Calculated properties

compound  symmetry  system  method  remark  surface energy [J/m2]  measured
tetragonal scheelite BiVO4  I41/a  (101) surface, 14.0 Å film  DFT (LDA)  doubtful: it includes the strain energy of another functional's geometry  0.69  -
Pb4S2SeTe  R-3m  (10-10) surface, 3.7 Å film  DFT-HSE06  -  0.38  -
scandium bismuth selenide ScBiSe  No. 129  (110) surface, film 8.1 angstroms in thickness  DFT (LDA)  doubtful: it includes the strain energy of another functional's geometry  0.62  -
CdCo2F6  P-31m  (10-10) surface, 17.9 Å film  DFT-PBEsol  doubtful: the cells may be in different spin or electronic states, so their differences needn't come from the stated change  0.71  -
WCr2 intermetallic  No. 139  (001) surface, film 8.8 angstroms in thickness  DFT-r2SCAN  doubtful  2.66  -
Ta3W4Mo intermetallic  No. 123  (110) surface, film 6.8 angstroms in thickness  DFT-HSE06  doubtful: it includes the strain energy of another functional's geometry  3.46  -
Ir4Rh intermetallic  No. 87  (110) surface, film 12.8 angstroms in thickness  DFT-r2SCAN  -  3.36  -
cesium vanadium selenide CsVSe2  No. 15  (001) surface, film 5.3 angstroms in thickness  DFT (LDA)  doubtful: it includes the strain energy of another functional's geometry  0.61  -
lanthanum cobalt carbide LaCoC2  No. 38  (110) surface, film 11.8 angstroms in thickness  r²SCAN+rVV10  -  1.61  -
TaRh  Pmma  (001) surface, 9.6 Å film  MACE-MPA-0 (machine-learned potential)  -  2.15  -
TiRhPtAu intermetallic  No. 119  (100) surface, film 5.9 angstroms in thickness  DFT-r2SCAN  -  2.19  -
Hf6PdGa2  P-62m  (10-10) surface, 20.2 Å film  DFT-HSE06  doubtful: it includes the strain energy of another functional's geometry  2.06  -
Ni3Cu2Al5 intermetallic  No. 65  (100) surface, film 4.1 angstroms in thickness  DFT-r2SCAN  -  1.54  -
Nb5Pd4Au intermetallic  No. 123  (110) surface, film 3.9 angstroms in thickness  PET-MAD-S 1.6 (machine-learned potential)  -  2.28  -
CoNi3  Imm2  (100) surface, 3.7 Å film  DFT-PBEsol  -  2.77  -
Sc3Zr2N4  R-3m  (10-11) surface, 8.3 Å film  DFT-HSE06  doubtful: it includes the strain energy of another functional's geometry  2.69  -
PtNi2Ga intermetallic  No. 119  (100) surface, film 3.7 angstroms in thickness  optB88-vdW  doubtful: it includes the strain energy of another functional's geometry  2.12  -
thallium tantalum selenide TlTaSe3  No. 62  (001) surface, film 22.1 angstroms in thickness  HISS  doubtful: it includes the strain energy of another functional's geometry  0.09  -
BaGaAl intermetallic  No. 187  (11-20) surface, film 13.3 angstroms in thickness  DFT-PBEsol  -  0.92  -
Y2IrIn intermetallic  No. 123  (110) surface, film 12.1 angstroms in thickness  SevenNet-0 (machine-learned potential)  -  0.89  -
ZrBi intermetallic  No. 129  (001) surface, film 18.8 angstroms in thickness  SG4  -  0.35  -
ScZrP2  R-3m  (11-20) surface, 7.4 Å film  DFT-HSE06  doubtful: it includes the strain energy of another functional's geometry  1.67  -
Pt2Cu intermetallic  No. 63  (001) surface, film 9.7 angstroms in thickness  rev-vdW-DF2  -  2.26  -
(100)-oriented PtTl2Cl5Br surface  No. 107  film 6.9 angstroms in thickness  DFT-PBEsol  -  0.08  -
Ba2PtSi  R3m  (11-20) surface, 6.5 Å film  r²SCAN+SOC  doubtful: it includes the strain energy of another functional's geometry  0.55  -
magnesium zinc tungsten nitride MgZn2WN4  No. 121  (100) surface, film 4.7 angstroms in thickness  r²SCAN+rVV10+SOC  doubtful: it includes the strain energy of another functional's geometry  2.42  -
In3Al2N3P2  Cm  (010) surface, 3.6 Å film  optB88-vdW  doubtful: it includes the strain energy of another functional's geometry  0.85  -
sodium magnesium aluminum sulfide NaMg2AlS4  No. 121  (100) surface, film 12.0 angstroms in thickness  DFT-PBEsol  -  0.71  -
(010)-oriented AlIn2As2Sb surface  No. 8  film 10.8 angstroms in thickness  PET-OMAD-S (machine-learned potential)  -  0.52  -
zirconium oxide ZrO2  No. 12  (010) surface, film 11.8 angstroms in thickness  rigid-ion Morse (force field)  -  2.39  ZrO2 (amorphous): mean surface energy 0.7 J/m² (surface enthalpy, derived from experimental data)
NbAuAl intermetallic  No. 187  (11-20) surface, film 13.1 angstroms in thickness  DFT-PBEsol  -  1.84  -
FeIr2Rh  I-4m2  (100) surface, 5.6 Å film  BEEF-vdW  doubtful: it includes the strain energy of another functional's geometry  2.64  -